Calculated properties

| Crystal | Space group | Case | Theory | Remark | Result |
|---|---|---|---|---|---|
| hydroxylated monoclinic ZrO2(-111), with 4.5 bridging OH per nm² | - | tetrakis(dimethylamido)hafnium adsorbed on a full inhibitor layer of aniline (bound by aniline + OH* → C6H6N* + H2O; 2.3 per nm²), 1.33 nm² cell, gas at 10 Pa | transition-state theory on HSE06-D3(BJ)//r2SCAN+rVV10 | not checked against measurements; it binds more strongly between the inhibitors; rates may be too high at low temperature; with estimated vibrations | log10 of the fractional coverage of physisorbed or chemisorbed intact molecules in equilibrium with the gas at 250 °C, not counting reactions -5.2 |
| gas-phase reaction (CH3)2NNH2 → CH3NNH2 + CH3 | - | - | PBE0-D3(BJ) | not checked against measurements | molar enthalpy of reaction at 298 K 253.9 kJ/mol; ΔS at 298 K and 1 bar 174 J/(mol K) |
| F atom transfer from adsorbed SiF$_2$I to the Si-terminated (112) surface of tetragonal MoSi$_2$, leaving SiFI* | - | - | harmonic transition-state theory on optB88-vdW//rev-vdW-DF2 | the same calculation in rev-vdW-DF2 missed its lab check on barriers; only an estimate, as no saddle converged | log10(k$_1$/s⁻¹), forward step, T = 200 °C 8.2; log10(k$_1$/s⁻¹), forward step, T = 300 °C 9.0; log10(k$_1$/s⁻¹), forward step, T = 400 °C 9.5; lg(k$_{rev}$/s⁻¹) at 300 °C, site-normalised, unit coverages 8.0 |
| LaRh$_6$Ge$_4$ | No. 187 | r²SCAN geometry | r2SCAN | - | resistivity–mean free path product for transport along a, constant-λ approximation 25.8 ×10⁻¹⁶ Ω m²; c-axis ρ₀λ figure of merit in the constant-mean-free-path approximation 17.6 ×10⁻¹⁶ Ω m²; ρ×λ figure of merit (constant mean free path, from the isotropic average of the conductivity tensor) 22.3 ×10⁻¹⁶ Ω m² |
| C on Si's site near the interface of SiO2 on the polar faces of 4H-SiC | - | 0.8 Å into the 4H-SiC from interface 1, the Si face, (0001), of 4H-SiC against SiO2, at a site bonded to 3 C + 1 O | HSE06 | one site in one model; includes a wider rearrangement of the stack; its depth differs with its charge; this method missed its lab check | effective electron correlation energy, U_eff, of the defect in charge state +1 -0.68 eV; effective electron correlation energy, U_eff, of the defect in charge state 0 2.85 eV |
| N_O defect in amorphous InGaZnO$_4$ | - | O site with bonds of 1.86 Å to Ga, 2.17 Å to In, and 2.18 and 2.19 Å to Zn before substitution | HISS | a learned potential made the glass; not checked against measurements, and a related check on crystals missed; a single hole may be bound too weakly; one site in one model | (+/0) donor level below the conduction band 0.93 eV; (0/-) acceptor level below the conduction band 0.92 eV; (+/0) donor level above the valence band 2.56 eV; (0/-) acceptor level above the valence band 2.57 eV |
| siloxane-bridged α-quartz SiO$_2$(0001) with 4.9 HF/nm² adsorbed on the bare surface | - | 1.44 nm² surface cell | r2SCAN+rVV10 | a rebuilt layer, which a real surface needn't reach; from a provisional projection | bond-averaged ICOHP before surface treatment for the retained back bonds to silicon of a raised surface oxygen atom binding 1 added H -9.01 eV; post-modification average ICOHP of the intact back-bonds to Si from a raised surface O coordinated to 1 added H -9.54 eV |
| the reaction Ti(CH2)Cl3* → TiCl3* + CH2* on N/Ti-terminated TiN(100) | - | - | RPBE//rev-vdW-DF2 | an earlier saddle may be higher | forward activation barrier from the adsorbed reactant 2.10 eV |
| As-doped 3C-SiC (F-43m) with 6.25% of the C sites substituted (3.0×10²¹ cm⁻³) | - | periodically repeated neutral dopants, lattice constants fixed at the undoped r2SCAN values, no SOC | TASK on r2SCAN geometries | not checked against measurements | E$_F$ relative to the CB edge (undoped host, rigid bands, equal number of added electrons) 1.031 eV; density of states at the Fermi energy for a rigid-band model of the pristine host with equal electron density 5.2e+21 per eV per cm³ |
| gaseous As4 | - | name: tetraarsenic | B2GP-PLYP-D3(BJ)//ωB97X-D3(BJ) | not checked against measurements | adiabatic electron affinity (AEA) 0.36 eV |
| titanium (Ti) | No. 194 | Rh on Ti's site at the top of the slip by 1/3[-12-10] on (10-10) | r2SCAN | this method probably overstates the magnetism | nearest-neighbour distance of Rh at the site closest to the fault plane 2.414 Å; d$_{NN}$(Rh) far from the fault 2.786 Å |
| process LaCl$_3$(C$_2$H$_4$)(g) + e⁻ → LaCl$_2$(C$_2$H$_4$)(g) + Cl⁺(g) + 2e⁻ | - | - | B2GP-PLYP-D3(BJ)//ωB97X-D3(BJ) | not checked against measurements | E$_{th}$ (thermochemical, 0 K) 17.72 eV |